| Formula | Space group | System | Method | Remark | Result |
|---|---|---|---|---|---|
| As3 Mg2 Rb3 Zn1 | Pmmn, No. 59 | (001) surface | r2SCAN+D3 | - | ionization energy (IE) calculated with a semilocal XC functional 1.53 eV; semilocal electron affinity χ = E_vac − EC 0.16 eV |
| B1 Mg1 | P63/mmc, No. 194 | - | r2SCAN | - | rigidity modulus 59 GPa; E-modulus 143 GPa |
| Ga5 Ir6 Zn1 | Immm, No. 71 | - | r2SCAN | - | heat of formation -0.45 eV per atom |
| Al4 C4 Si1 | Pnnm, No. 58 | - | r2SCAN | - | net spin moment 0.00 Bohr magnetons per atom |
| Co12 Cu2 Fe15 Ga3 | R-3m, No. 166 | - | r2SCAN | - | largest atom-resolved magnetic moment 3.08 μB; magnetization 2.05 T; absolute DOS spin polarization at EF 51 %; min(E_non-FM) − EFM 39 meV per magnetic atom |
| Au1 In1 Sc2 | P4/mmm, No. 123 | - | r2SCAN | - | calculated energy band gap 0.00 eV |
| Ir1 Mo1 Pt2 | I4/mmm, No. 139 | - | r2SCAN | - | mean atomic volume 14.9 Å³ per atom |
| As2 Cu1 Li4 Na1 | R-3m, No. 166 | - | r2SCAN | - | net spin moment 0.00 Bohr magnetons per atom |
| F9 Li1 Sn2 | P-3c1, No. 165 | - | r2SCAN | - | rigidity modulus 26 GPa; E-modulus 57 GPa |
| Cl2 F2 O13 Y6 Zr3 | R-3m, No. 166 | - | HSE06 | - | calculated energy band gap 3.74 eV |
| Bi1 O6 Ru2 | P-31m, No. 162 | (0001) surface | r2SCAN | may be polar | surface energy 0.89 J m⁻² |
| CsSi (cesium monosilicide) | I41/acd, No. 142 | - | HSE06 | - | calculated energy band gap 1.71 eV |